gallium zinc oxide (amorphous, 1 Ga per 1 Zn), nearest metal to an H on metal at an O vacancy holding one H (charge +1); r2SCAN ΔSCF (remark: not checked against measurements; a learned potential made the glass); Ga 2p binding energy shift scatter (1σ, 14 sites where the selected atom is Ga): 0.24 eV